Relaxed structures from a DFT study of interstitial C in Al8SbAs7 (F-43m)

They can include metastable forms and reference structures, such as a clean host or a free molecule. Learned potentials proposed many of the starting structures, and made any amorphous part.

A periodic cell (Al64As56CSb8, charge -1, atomic moments summing to 0.5 μB), relaxed in r2SCAN with forces of up to 0.26 eV/Å left:
129
Lattice="-11.485 0 11.485 0 11.485 11.485 -11.485 11.485 0" pbc="T T T"
As -2.873 2.883 0.018
As -8.651 8.627 0.039
Sb -11.486 11.507 0.041
As -2.88 0.008 2.889
As -11.477 8.623 2.902
Al -4.315 4.318 4.3
Al -7.179 7.173 4.294
Al -9.99 10.107 4.289
Al -12.901 12.925 4.306
As -2.872 2.874 5.726
As -5.746 5.745 5.733
As -8.583 8.633 5.724
As -11.462 11.489 5.727
Sb -11.495 5.738 5.755
Sb -0.051 5.782 5.767
As -8.662 14.421 5.816
Al -12.886 10.028 7.133
Al -7.181 4.303 7.155
Al -9.958 7.233 7.216
Al -4.317 7.188 7.17
Al -7.177 10.052 7.169
Al -10.041 12.926 7.168
Al -15.729 12.965 7.213
Al -13.007 15.744 7.247
As -5.752 2.855 8.586
As -14.351 5.745 8.625
As -8.589 5.732 8.614
As -2.909 5.746 8.629
As -11.461 8.6 8.593
As -5.739 8.625 8.609
As -0.05 8.635 8.639
As -14.339 11.442 8.56
As -8.58 11.495 8.584
As -2.887 11.5 8.633
As -11.455 14.373 8.573
As -5.771 14.372 8.625
As -11.452 2.883 8.651
As -8.672 17.26 8.673
Al -12.905 12.939 9.884
Al -12.88 7.143 10.033
Al -7.186 7.187 10.022
Al -15.779 9.962 9.953
Al -9.931 9.968 9.951
Al -18.672 12.931 10.044
Al -15.761 15.706 9.995
Al -9.975 4.287 10.102
Al -4.315 10.06 10.062
Al -7.184 12.931 10.059
Al -10.101 15.809 10.089
Al -12.952 18.66 10.074
As -17.278 11.326 11.315
As -14.27 14.298 11.348
As -14.331 8.574 11.436
Sb -11.446 11.45 11.43
As -11.449 5.727 11.483
As -8.582 8.595 11.48
As -2.892 8.619 11.505
As -5.754 11.492 11.493
As -8.644 14.357 11.49
As -11.56 17.208 11.526
Sb -5.757 17.228 11.487
As -19.989 14.38 11.58
Sb -17.247 17.124 11.585
Al -15.529 12.503 12.473
Al -12.898 4.318 12.921
Al -10.018 7.158 12.914
Al -12.862 9.871 12.917
Al -18.673 10.069 12.937
Al -7.181 10.053 12.925
Al -4.313 12.919 12.922
Al -10.098 18.651 12.929
Al -15.729 7.24 12.96
Al -21.432 12.992 12.997
Al -10.033 12.974 12.977
Al -7.258 15.735 12.981
Al -13.023 15.762 12.955
Al -15.748 18.704 12.995
Al -12.982 21.475 13.001
Al -18.64 15.666 13.306
As -14.355 5.747 14.347
As -17.235 8.613 14.34
As -14.224 11.326 14.262
As -16.117 13.835 14.271
As -8.64 5.792 14.399
As -11.426 8.562 14.361
As -5.772 8.606 14.369
As -8.64 11.483 14.353
As -19.988 11.596 14.401
As -11.548 14.341 14.355
As -22.956 14.373 14.367
As -5.751 14.358 14.355
As -14.467 17.176 14.416
As -8.641 17.223 14.36
C -17.705 14.845 14.816
Al -13.005 7.267 15.732
Al -15.743 10.028 15.685
Al -7.254 12.976 15.728
Al -18.654 13.362 15.686
Al -10.033 15.718 15.726
Al -13.014 18.686 15.722
Al -15.744 21.461 15.735
Al -10.097 10.086 15.806
Al -13.045 12.954 15.777
Al -21.502 15.785 15.774
Al -16.142 15.771 15.778
Al -18.71 18.7 15.848
Sb -17.236 11.621 17.109
As -14.393 8.649 17.222
As -11.556 11.522 17.21
Sb -5.76 11.475 17.222
As -8.638 14.348 17.223
As -14.435 14.438 17.239
As -14.359 20.082 17.229
As -8.67 8.66 17.252
As -17.297 17.306 17.314
Al -12.948 10.077 18.664
Al -10.091 12.915 18.654
Al -15.735 13.005 18.724
Al -12.988 15.715 18.743
Al -18.711 15.853 18.719
Al -15.798 18.656 18.67
Al -18.747 21.49 18.738
Al -21.517 18.751 18.753
As -8.649 11.502 20.107
As -17.254 20.06 20.069
Al -12.974 12.989 21.492
Al -15.74 15.735 21.479
Al -18.751 18.742 21.51
Al -21.506 21.489 21.498

A periodic cell (Al64As56CSb8, charge +2), relaxed in r2SCAN:
129
Lattice="-11.485 0 11.485 0 11.485 11.485 -11.485 11.485 0" pbc="T T T"
As -2.865 2.885 0.021
As -2.865 5.719 2.856
As -8.673 5.779 2.918
As -11.443 8.581 2.89
As -5.756 8.616 2.879
As -14.197 11.39 2.875
As -8.61 11.474 2.877
As -5.167 2.345 3.382
Al -7.179 7.187 4.308
Al -10.027 10.039 4.318
Al -12.819 12.9 4.327
Al -4.055 4.462 4.574
Sb -5.716 0.291 5.444
As -8.759 2.968 5.845
As -5.757 5.744 5.765
As -14.396 8.643 5.759
As -8.612 8.597 5.756
As -2.889 8.612 5.754
As -11.445 11.459 5.77
Sb -5.758 11.476 5.751
As -14.198 14.353 5.835
As -8.61 14.35 5.755
Al -7.182 4.324 7.218
Al -10.013 7.24 7.244
Al -4.307 7.184 7.199
Al -7.241 9.982 7.247
Al -12.92 10.052 7.177
Al -10.028 12.911 7.191
Al -15.723 13.027 7.239
Al -12.87 15.79 7.315
As -8.592 0.056 8.573
As -11.532 2.893 8.638
As -5.743 2.884 8.621
As -8.643 5.742 8.625
As -11.516 8.605 8.625
As -5.75 8.602 8.624
As -14.398 11.471 8.583
As -8.611 11.473 8.633
As -2.885 11.476 8.615
As -11.444 14.339 8.648
As -5.756 14.347 8.614
As -14.341 17.243 8.623
Al -7.255 7.231 9.997
Al -10.012 9.984 9.99
Al -4.305 10.027 10.04
Al -7.179 12.919 10.045
Al -13.026 12.991 9.964
Al -15.723 15.748 9.998
Al -10.045 15.818 10.046
Al -10.068 4.305 10.066
Al -12.947 7.167 10.061
Al -15.816 10.064 10.056
Al -18.65 12.936 10.064
Al -12.896 18.664 10.051
Sb -11.572 11.449 11.441
As -8.614 2.877 11.478
As -11.499 5.744 11.485
Sb -5.748 5.748 11.48
As -20.078 8.624 11.478
As -14.409 8.586 11.48
As -8.64 8.605 11.488
Sb -22.925 11.485 11.454
As -17.237 11.494 11.489
As -5.755 11.456 11.481
As -8.672 14.311 11.453
As -14.369 14.359 11.493
As -11.477 17.23 11.486
As -14.343 20.091 11.473
Sb -5.807 17.151 11.564
Al -4.051 12.647 12.761
Al -12.875 4.291 12.935
Al -10.068 7.165 12.923
Al -7.183 10.013 12.908
Al -18.658 10.061 12.921
Al -15.811 12.926 12.923
Al -10.097 12.963 12.922
Al -12.928 15.805 12.909
Al -10.045 18.67 12.896
Al -12.868 21.397 12.923
Al -15.785 7.217 12.985
Al -13.04 9.975 12.976
Al -21.452 12.969 12.975
Al -18.722 15.737 12.976
Al -7.414 15.677 13.041
Al -15.724 18.713 12.966
As -11.534 8.589 14.336
As -5.745 8.607 14.344
As -8.761 11.388 14.266
As -8.616 5.749 14.35
As -14.381 11.491 14.357
As -22.939 14.35 14.362
As -17.242 14.358 14.357
As -11.517 14.357 14.355
C -6.82 14.354 14.365
As -14.368 17.221 14.356
Al -7.739 13.11 15.61
Al -15.747 9.996 15.741
Al -18.722 12.975 15.738
Al -21.452 15.737 15.744
Al -10.097 15.792 15.749
Al -13.024 18.749 15.723
Al -15.72 21.469 15.685
Al -12.99 7.235 15.758
Al -10.141 10.02 15.793
Al -12.952 12.921 15.793
Al -15.812 15.791 15.789
Al -18.65 18.645 15.777
As -8.59 8.653 17.169
As -11.522 11.49 17.224
As -14.382 14.356 17.224
As -17.237 17.223 17.222
Sb -22.927 17.261 17.225
Sb -11.571 17.271 17.265
Al -18.745 21.548 18.648
Al -12.929 10.05 18.661
Al -10.14 12.922 18.692
Al -15.748 12.971 18.717
Al -13.04 15.738 18.739
Al -18.66 15.791 18.655
Al -15.817 18.656 18.651
Al -21.433 18.761 18.725
As -17.232 20.161 20.038
As -11.478 8.625 20.086
As -20.08 17.235 20.09
As -14.409 17.232 20.129
Al -21.434 21.472 21.437
Al -12.986 12.955 21.479
Al -15.787 15.727 21.497
Al -18.707 18.723 21.476

A periodic cell (Al64As56CSb8, atomic moments summing to 1 μB), relaxed in r2SCAN:
129
Lattice="-11.485 0 11.485 0 11.485 11.485 -11.485 11.485 0" pbc="T T T"
As -8.708 11.416 2.84
As -0.021 2.867 2.868
As -2.885 5.737 2.871
As -8.612 5.756 2.869
As -5.75 8.618 2.872
Al -4.325 4.315 4.315
Al -7.177 7.182 4.311
Al -10.085 10.029 4.319
Al -12.928 12.914 4.312
As -2.887 2.869 5.737
As -5.753 5.749 5.748
As -8.602 8.63 5.738
As -2.908 8.643 5.75
As -11.503 11.479 5.747
As -8.611 2.867 5.758
Sb -11.452 5.762 5.759
Sb -0.059 5.763 5.762
As -14.361 8.611 5.752
As -8.712 14.389 5.812
Al -7.177 4.313 7.181
Al -4.323 7.183 7.181
Al -12.924 10.048 7.178
Al -7.2 10.044 7.184
Al -10.087 12.909 7.198
Al -15.74 12.976 7.24
Al -9.96 7.255 7.253
Al -13.019 15.737 7.253
As -11.476 2.857 8.627
As -5.754 2.869 8.618
As -8.602 5.74 8.629
As -2.909 5.749 8.64
As -14.359 5.753 8.611
As -17.219 8.604 8.618
As -11.492 8.612 8.613
As -5.759 8.615 8.61
As -0.019 8.612 8.617
As -20.09 11.479 8.626
As -14.361 11.474 8.614
As -8.602 11.49 8.597
As -2.91 11.477 8.585
As -11.484 14.372 8.605
As -5.748 14.354 8.607
Al -10.078 4.318 10.033
Al -7.201 7.189 10.039
Al -9.96 9.973 9.971
Al -4.324 10.044 10.043
Al -7.176 12.916 10.045
Al -12.935 12.961 9.954
Al -15.762 15.725 10.021
Al -10.047 15.799 10.045
Al -12.923 7.176 10.05
Al -15.802 10.052 10.053
Al -18.665 12.926 10.059
Al -12.929 18.655 10.056
As -8.7 2.843 11.421
As -14.27 14.365 11.43
As -11.498 5.747 11.48
As -20.095 8.624 11.485
As -14.358 8.614 11.474
As -8.603 8.598 11.488
As -2.908 8.587 11.477
As -17.223 11.494 11.498
Sb -11.452 11.468 11.465
As -5.752 11.479 11.477
Sb -0.06 11.463 11.463
As -8.611 14.358 11.471
As -2.885 14.355 11.489
As -11.469 17.238 11.475
Sb -5.745 17.227 11.485
Sb -17.289 17.102 11.611
Al -15.55 12.774 12.785
Al -12.927 4.313 12.913
Al -10.079 7.194 12.91
Al -7.177 10.047 12.914
Al -18.665 10.055 12.929
Al -4.324 12.912 12.913
Al -21.529 12.952 12.948
Al -12.874 15.797 12.915
Al -10.047 18.669 12.913
Al -15.737 7.241 12.977
Al -12.925 9.947 12.959
Al -9.976 12.971 12.972
Al -7.241 15.734 12.979
Al -15.76 18.69 12.985
Al -13.018 21.457 12.976
Al -18.964 15.658 13.057
As -14.269 17.282 14.347
As -11.483 20.107 14.341
As -8.702 5.807 14.386
As -11.476 8.601 14.37
As -5.752 8.608 14.356
As -14.252 11.42 14.363
As -8.612 11.47 14.359
As -2.887 11.488 14.357
As -16.512 14.272 14.437
C -18.363 14.365 14.353
As -11.462 14.355 14.358
As -5.745 14.356 14.356
Al -18.987 13.067 15.648
Al -13.017 7.256 15.737
Al -15.757 10.028 15.725
Al -7.241 12.978 15.734
Al -9.975 15.74 15.742
Al -15.739 21.471 15.735
Al -10.042 10.039 15.802
Al -12.866 12.909 15.803
Al -21.533 15.759 15.755
Al -18.665 18.655 15.785
Al -12.935 18.758 15.751
Al -15.551 15.926 15.936
Sb -17.292 11.621 17.092
As -11.462 11.471 17.242
Sb -5.749 11.482 17.229
As -17.226 17.212 17.216
As -20.091 20.084 17.233
As -14.251 14.351 17.291
Al -12.926 10.054 18.659
Al -10.042 12.91 18.674
Al -15.755 12.987 18.683
Al -18.666 15.782 18.658
Al -21.492 18.719 18.722
Al -15.802 18.655 18.656
Al -18.72 21.466 18.729
Al -12.924 15.753 18.766
As -20.096 17.227 20.088
Al -13.017 12.975 21.455
Al -15.736 15.735 21.47
Al -18.727 18.72 21.476
Al -21.489 21.476 21.478

A periodic cell (Al64As56CSb8, charge -2), relaxed in r2SCAN with forces of up to 0.11 eV/Å left:
129
Lattice="-11.485 0 11.485 0 11.485 11.485 -11.485 11.485 0" pbc="T T T"
As -2.858 2.872 0.015
As -5.731 2.871 2.887
As -2.854 5.745 2.893
As -11.466 8.626 2.872
As -14.35 11.496 2.879
Al -4.3 4.325 4.321
Al -7.154 7.167 4.267
Al -10.029 10.071 4.309
Al -12.906 12.925 4.325
As -5.753 5.748 5.738
As -8.6 8.612 5.72
As -14.355 8.626 5.762
As -2.849 8.572 5.8
Sb -17.232 11.493 5.758
As -11.474 11.495 5.754
As -14.347 14.363 5.756
Sb -11.459 17.208 5.773
Al -7.203 4.334 7.137
Al -4.313 7.182 7.163
Al -10.004 7.268 7.226
Al -7.203 10.022 7.181
Al -12.92 10.073 7.199
Al -10.037 12.926 7.191
Al -15.736 12.99 7.255
Al -12.962 15.726 7.266
As -5.782 2.912 8.573
As -8.634 5.758 8.597
As -2.865 5.784 8.585
As -11.51 8.612 8.629
As -5.741 8.635 8.596
As -14.362 11.498 8.644
As -8.619 11.47 8.622
As -5.738 14.346 8.623
As -8.582 17.225 8.647
As -17.173 8.639 8.673
As -11.472 14.341 8.65
As -11.455 20.079 8.661
Al -18.777 12.966 9.938
Al -15.765 15.816 9.918
Al -10.095 4.337 10.029
Al -7.264 7.28 9.964
Al -10.055 10.019 10.035
Al -4.304 10.062 10.041
Al -12.994 12.981 10.043
Al -12.966 7.173 10.08
Al -7.177 12.909 10.054
Al -10.038 15.795 10.069
Al -12.906 18.648 10.066
Al -15.754 10.102 10.181
As -17.392 11.587 11.32
As -8.657 2.913 11.448
As -14.364 14.51 11.395
Sb -17.196 5.752 11.521
As -11.495 5.751 11.479
Sb -5.771 5.788 11.458
As -20.038 8.641 11.542
As -8.633 8.632 11.489
As -2.863 8.621 11.48
Sb -22.956 11.493 11.483
As -5.741 11.477 11.493
As -8.608 14.344 11.494
As -11.468 17.23 11.505
As -14.269 8.649 11.571
Sb -11.582 11.455 11.588
Al -16.072 13.278 12.64
Al -12.909 4.325 12.932
Al -10.069 7.185 12.919
Al -7.191 10.06 12.929
Al -4.31 12.921 12.919
Al -18.796 15.817 12.95
Al -12.912 15.8 12.934
Al -10.021 18.667 12.919
Al -15.714 7.284 13.007
Al -18.528 10.104 12.963
Al -21.46 12.991 12.979
Al -10.023 12.976 12.977
Al -7.233 15.735 12.985
Al -15.738 18.731 12.974
Al -12.968 21.485 12.981
Al -13.048 10.133 13.337
As -15.282 11.285 13.449
As -8.646 5.783 14.363
As -11.436 8.575 14.383
As -5.748 8.62 14.365
As -20.07 11.498 14.352
As -8.634 11.474 14.371
As -11.583 14.266 14.373
As -22.959 14.362 14.369
As -17.318 14.511 14.35
As -14.354 17.247 14.359
As -8.643 17.195 14.369
As -17.151 8.647 14.455
C -13.845 11.069 14.876
Al -15.382 10.13 15.677
Al -13.001 12.581 15.718
Al -18.669 12.98 15.719
Al -7.249 12.975 15.734
Al -10.066 15.683 15.701
Al -12.972 18.739 15.741
Al -15.733 21.484 15.746
Al -12.946 7.231 15.771
Al -10.039 10.007 15.833
Al -21.451 15.729 15.753
Al -15.78 15.801 15.802
Al -18.65 18.648 15.807
Sb -17.133 11.452 17.139
As -14.345 14.267 17.136
As -20.064 14.342 17.239
As -8.642 14.358 17.214
As -17.211 17.23 17.245
Sb -11.488 17.227 17.228
As -11.451 11.44 17.264
As -20.054 20.079 17.261
Al -10.084 12.909 18.632
Al -12.881 10.007 18.676
Al -15.741 12.974 18.695
Al -13.016 15.685 18.651
Al -18.645 15.795 18.675
Al -21.451 18.709 18.75
Al -15.794 18.666 18.69
Al -18.692 21.466 18.763
As -8.67 11.487 20.047
As -14.344 11.472 20.081
As -11.503 14.359 20.075
As -14.348 17.198 20.076
Al -12.982 12.974 21.467
Al -15.731 15.735 21.485
Al -18.689 18.736 21.51
Al -21.437 21.465 21.509

A periodic cell (Al64As56CSb8, charge -1, atomic moments summing to 0.5 μB), relaxed in r2SCAN:
129
Lattice="-11.485 0 11.485 0 11.485 11.485 -11.485 11.485 0" pbc="T T T"
Sb -0.008 0.026 0.022
As -2.877 2.878 0.011
As -8.639 8.62 0.023
As -2.875 0.011 2.886
As -5.744 2.87 2.882
As -2.869 5.732 2.876
As -5.75 8.589 2.863
As -11.447 8.652 2.884
Al -4.309 4.304 4.32
Al -7.177 7.157 4.31
Al -9.98 10.1 4.291
Al -12.902 12.921 4.312
Sb -5.747 0.001 5.749
Sb -11.494 5.755 5.74
As -14.349 8.617 5.75
As -8.595 8.612 5.736
As -11.453 11.488 5.728
As -14.351 14.348 5.747
As -5.742 5.731 5.752
Sb -0.048 5.769 5.776
As -2.902 8.632 5.754
As -8.638 14.395 5.79
Al -12.879 10.032 7.141
Al -7.174 4.291 7.179
Al -9.963 7.215 7.238
Al -4.315 7.173 7.188
Al -7.194 10.019 7.19
Al -10.017 12.916 7.156
Al -15.724 12.964 7.244
Al -13.002 15.736 7.263
As -8.639 0.031 8.639
As -11.483 2.895 8.623
As -8.586 5.721 8.635
As -11.464 8.598 8.605
As -5.741 8.61 8.627
As -0.042 8.632 8.64
As -14.325 11.437 8.573
As -8.583 11.482 8.599
As -2.895 11.495 8.616
As -17.227 14.341 8.622
As -11.42 14.367 8.557
As -5.767 14.368 8.605
As -14.387 17.227 8.648
As -8.66 17.254 8.662
Al -12.85 12.918 9.861
Al -12.884 7.13 10.027
Al -7.179 7.169 10.048
Al -15.769 9.963 9.972
Al -9.932 9.954 9.971
Al -15.729 15.688 10.032
Al -9.997 4.285 10.103
Al -4.32 10.062 10.063
Al -18.66 12.933 10.08
Al -7.177 12.927 10.052
Al -10.087 15.807 10.085
Al -12.939 18.658 10.079
As -17.259 11.323 11.347
As -14.194 14.265 11.319
As -14.329 8.562 11.445
As -11.465 5.724 11.495
As -8.575 8.588 11.496
As -2.89 8.624 11.495
Sb -11.443 11.438 11.453
As -5.759 11.492 11.499
As -8.632 14.355 11.487
As -11.542 17.21 11.527
Sb -5.753 17.225 11.483
As -20.001 14.39 11.594
Sb -17.237 17.108 11.621
Al -15.511 12.503 12.52
Al -12.906 4.302 12.928
Al -10.041 7.173 12.919
Al -12.911 9.904 12.942
Al -18.667 10.045 12.933
Al -7.179 10.053 12.94
Al -4.315 12.918 12.923
Al -10.081 18.655 12.921
Al -15.725 7.223 12.968
Al -21.443 12.986 12.99
Al -10.023 12.98 12.979
Al -7.248 15.729 12.984
Al -13.031 15.779 12.955
Al -15.727 18.712 13.008
Al -12.982 21.479 12.991
Al -18.673 15.674 13.357
As -16.175 14.386 13.7
As -14.276 11.362 14.317
As -11.534 14.354 14.349
As -8.666 5.816 14.418
As -11.454 8.584 14.367
As -5.764 8.611 14.377
As -8.638 11.49 14.363
As -20 11.571 14.378
As -22.954 14.367 14.375
As -14.425 17.235 14.448
As -8.631 17.223 14.357
C -17.7 14.789 14.84
Al -13.002 7.255 15.741
Al -15.76 9.996 15.716
Al -7.25 12.98 15.742
Al -18.65 13.294 15.661
Al -10.023 15.726 15.728
Al -12.981 18.746 15.714
Al -15.739 21.47 15.74
Al -10.088 10.08 15.811
Al -12.999 12.947 15.773
Al -21.498 15.771 15.783
Al -16.146 15.76 15.755
Al -18.706 18.709 15.854
Sb -17.26 11.578 17.128
As -11.54 11.519 17.219
As -14.468 14.401 17.166
As -8.636 14.354 17.233
As -8.66 8.666 17.267
As -17.289 17.299 17.301
Al -12.94 10.07 18.665
Al -10.085 12.921 18.665
Al -15.752 12.985 18.698
Al -13.015 15.715 18.675
Al -18.708 15.842 18.698
Al -15.792 18.66 18.657
Al -18.738 21.504 18.749
Al -21.511 18.746 18.75
As -14.357 17.217 20.085
As -17.236 20.07 20.068
Al -12.985 12.989 21.472
Al -15.743 15.729 21.468
Al -18.735 18.739 21.493
Al -21.499 21.49 21.494

A periodic cell (Al64As56CSb8, charge +1, atomic moments summing to 0.5 μB), relaxed in r2SCAN with forces of up to 0.15 eV/Å left:
129
Lattice="-11.485 0 11.485 0 11.485 11.485 -11.485 11.485 0" pbc="T T T"
As -8.614 8.617 0.025
As -5.741 2.869 2.881
As -0.041 2.898 2.886
As -2.805 5.675 2.897
As -8.619 5.772 2.872
As -8.79 11.587 2.875
As -6.318 8.999 3.258
Al -4.316 4.311 4.305
Al -10.147 10.071 4.325
Al -12.948 12.932 4.314
Al -7.39 7.109 4.538
Sb -5.774 11.199 5.456
Sb -5.743 0.007 5.744
As -8.591 14.334 5.749
As -8.605 2.877 5.753
As -2.884 2.89 5.75
As -5.742 5.755 5.756
As -2.751 8.547 5.838
As -8.788 8.621 5.84
As -11.533 11.509 5.766
Al -7.176 4.31 7.189
Al -4.309 7.171 7.201
Al -7.263 9.95 7.226
Al -12.954 10.06 7.186
Al -10.058 12.921 7.172
Al -15.743 12.992 7.241
Al -12.969 15.736 7.241
Al -10.102 7.193 7.298
As -8.603 0.015 8.619
As -5.747 2.883 8.627
As -8.632 5.734 8.612
As -17.225 8.626 8.613
As -11.527 8.631 8.632
As -5.755 8.603 8.612
As -2.908 11.436 8.563
As -14.372 11.501 8.627
As -8.592 11.497 8.586
As -11.466 14.366 8.62
As -14.341 17.236 8.622
Al -10.066 4.303 10.04
Al -12.916 7.158 10.026
Al -7.259 7.23 9.995
Al -15.796 10.049 10.05
Al -9.971 9.989 9.965
Al -7.169 12.918 10.043
Al -12.969 12.987 9.99
Al -15.723 15.741 9.995
Al -4.33 10.039 10.053
Al -18.66 12.932 10.055
Al -10.037 15.806 10.059
Al -12.904 18.664 10.061
As -14.289 8.638 11.414
Sb -0.057 11.485 11.445
As -8.633 2.873 11.472
As -11.496 5.73 11.466
Sb -5.749 5.742 11.477
As -8.63 8.61 11.488
As -2.883 8.606 11.47
As -17.224 11.495 11.496
Sb -11.425 11.518 11.454
As -5.75 11.483 11.477
As -14.344 14.366 11.49
As -8.572 14.392 11.479
As -2.89 14.352 11.473
As -11.47 17.238 11.494
Sb -17.156 5.816 11.558
Al -12.915 4.292 12.897
Al -10.071 7.164 12.904
Al -12.919 10.009 12.92
Al -7.18 10.049 12.906
Al -18.874 10.281 12.854
Al -15.798 12.948 12.909
Al -4.323 12.919 12.909
Al -21.588 13.047 12.932
Al -12.908 15.808 12.917
Al -10.077 18.686 12.937
Al -15.512 7.277 13.017
Al -9.947 13.001 12.969
Al -18.742 15.741 12.965
Al -7.196 15.766 12.988
Al -15.749 18.724 12.974
Al -13.015 21.484 12.973
As -8.622 5.752 14.347
C -16.066 8.591 14.317
As -11.485 8.614 14.348
As -14.235 11.589 14.284
As -17.243 14.358 14.343
As -11.446 14.386 14.338
As -14.371 17.219 14.345
As -5.76 8.615 14.351
As -8.61 11.475 14.35
As -2.891 11.501 14.357
As -11.526 20.103 14.359
Al -15.291 9.849 15.584
Al -12.916 7.184 15.746
Al -18.748 12.969 15.691
Al -7.243 12.975 15.734
Al -21.453 15.717 15.726
Al -13.016 18.718 15.739
Al -15.749 21.478 15.728
Al -10.05 10.05 15.789
Al -12.848 12.957 15.789
Al -9.981 15.743 15.75
Al -15.817 15.799 15.777
Al -18.663 18.657 15.79
As -8.608 8.616 17.217
As -11.461 11.494 17.23
As -14.394 14.314 17.179
As -17.233 17.227 17.221
Sb -11.54 17.193 17.224
As -14.38 20.104 17.236
Sb -22.911 17.201 17.255
Al -15.758 12.866 18.606
Al -12.844 10.048 18.692
Al -10.045 12.926 18.667
Al -13.035 15.69 18.718
Al -18.651 15.79 18.653
Al -21.431 18.716 18.738
Al -15.809 18.658 18.658
Al -18.725 21.482 18.718
As -17.222 14.293 20.032
As -11.504 14.347 20.088
As -20.056 17.223 20.127
As -14.377 17.218 20.088
As -22.927 20.087 20.126
Al -13.037 12.978 21.428
Al -15.757 15.73 21.469
Al -18.68 18.729 21.505
Al -21.462 21.496 21.484

A periodic cell (Al32As28CSb4, charge +2), relaxed in r2SCAN with forces of up to 0.12 eV/Å left:
65
Lattice="0 11.485 0 -11.485 0 0 0 0 11.485" pbc="T T T"
As -2.805 2.824 0.011
Sb -5.743 4.599 0.004
C -5.785 6.589 0.011
As -8.623 8.651 0.032
Al -4.484 7.316 1.301
Al -4.319 1.389 1.417
Al -1.447 4.371 1.422
Al -10.1 7.231 1.414
Al -10.073 1.48 1.541
Al -1.532 9.998 1.505
Al -7.218 10.096 1.457
Al -7.609 4.017 1.848
As -3.016 5.792 2.727
As -8.657 0.023 2.896
As -2.881 0.027 2.879
As -5.73 2.844 2.919
As -0.041 2.925 2.877
As -8.686 5.838 2.927
As -0.029 8.638 2.872
As -5.793 8.653 2.864
Al -1.574 7.244 4.177
Al -4.264 9.997 4.228
Al -7.303 1.476 4.314
Al -1.441 1.452 4.312
Al -10.053 4.287 4.296
Al -4.314 4.379 4.304
Al -7.176 7.233 4.339
Al -10.092 10.062 4.331
As -0.012 0.032 5.743
As -2.875 2.921 5.709
As -5.755 5.781 5.735
Sb -0.027 5.827 5.742
As -2.883 8.635 5.719
Sb -5.751 11.47 5.744
As -8.635 2.923 5.767
As -8.633 8.639 5.754
Al -4.337 7.224 7.141
Al -1.429 10.059 7.149
Al -10.068 1.455 7.172
Al -4.219 1.481 7.165
Al -1.475 4.283 7.2
Al -7.186 4.377 7.172
Al -9.951 7.247 7.29
Al -7.266 9.998 7.258
As -5.774 2.838 8.541
As -8.636 0.028 8.61
As -2.855 0.024 8.58
As -11.469 2.921 8.602
As -2.846 5.829 8.572
As -5.719 8.647 8.618
As 0 8.639 8.604
As -8.498 5.801 8.727
Al -3.91 3.984 9.644
Al -1.431 1.472 9.942
Al -7.176 1.395 10.046
Al -10.063 4.384 10.035
Al -9.986 9.992 9.986
Al -4.295 10.101 10.019
Al -1.417 7.225 10.061
Al -7.072 7.311 10.193
As -2.894 8.648 11.445
As -5.758 0.002 11.48
As -8.677 2.85 11.454
As -0.011 5.78 11.478
Sb -0.01 11.464 11.476

A periodic cell (Al32As28CSb4, atomic moments summing to 1 μB), relaxed in r2SCAN with forces of up to 0.17 eV/Å left:
65
Lattice="0 11.485 0 -11.485 0 0 0 0 11.485" pbc="T T T"
As -8.647 2.89 -0.001
As -0.01 5.739 0.037
Sb -5.728 5.775 0.027
As -8.594 8.624 0.041
As -2.826 8.717 0.136
Sb -0.073 11.449 0.119
Al -4.721 1.848 1.024
Al -10.035 7.163 1.447
Al -10.001 1.494 1.511
Al -7.305 4.32 1.486
Al -1.429 4.303 1.485
Al -4.229 7.271 1.534
Al -7.145 10.074 1.467
Al -1.446 10.052 1.885
As -3.745 11.443 2.101
As -0.073 2.78 2.911
As -5.822 2.966 2.881
As -2.855 5.746 2.902
As -8.632 5.765 2.914
As -5.636 8.697 2.942
As -8.611 11.473 2.895
As -11.39 8.538 2.965
C -2.395 11.083 3.37
Al -1.487 1.131 4.281
Al -7.21 1.458 4.257
Al -10.01 4.184 4.252
Al -4.277 4.3 4.324
Al -7.122 7.197 4.324
Al -1.443 7.183 4.315
Al -3.888 10.043 4.333
Al -10.002 10.02 4.378
As -8.592 2.847 5.749
As -2.855 2.779 5.686
As -5.717 5.734 5.747
Sb -5.64 11.454 5.701
Sb -11.444 5.685 5.797
As -8.565 8.59 5.784
As -11.445 11.438 5.798
As -2.787 8.531 5.863
Al -10.07 1.436 7.173
Al -1.508 4.186 7.228
Al -7.177 4.323 7.166
Al -4.313 7.157 7.213
Al -7.184 9.999 7.237
Al -1.379 10.023 7.248
Al -4.248 1.497 7.253
Al -9.971 7.228 7.278
As -5.763 2.892 8.601
As -0.007 2.851 8.645
As -8.598 5.734 8.645
As -2.835 5.768 8.612
As -5.71 8.624 8.648
As -8.675 11.464 8.572
As -2.862 11.474 8.636
As -11.464 8.589 8.687
Al -7.313 1.475 9.939
Al -4.269 4.324 9.934
Al -1.498 1.464 10.029
Al -7.23 7.255 10.011
Al -10.08 4.324 10.066
Al -1.444 7.207 10.137
Al -10.014 10.002 10.066
Al -4.299 10.08 10.1
As -5.931 0.05 11.316
As -2.866 2.976 11.414
